First-principles data

Ge8SnSi [Cm] by PBEsol → D(E) averaged from about 0.4 eV below to about 0.4 eV above E_F 0.055 states/eV per atom, alloy formation enthalpy from the C2/m parent compounds Ge4Si and Ge4Sn 7.416 meV per atom